First-principles data

Crystal  Case  Method  Remark  Transition level above valence band (0/-1) [eV]  Pressure coefficient of the transition level's height above the valence band (0/-1) [meV/GPa]  Pressure coefficient of the transition level's depth below the conduction band (0/-1) [meV/GPa]
m-O2Zr  strontium–vacancy defect pair (Sr_Zr–V_O), most favourable atomic arrangement for each defect charge  DD-r2SCAN  not checked against measurements  4.65  2  0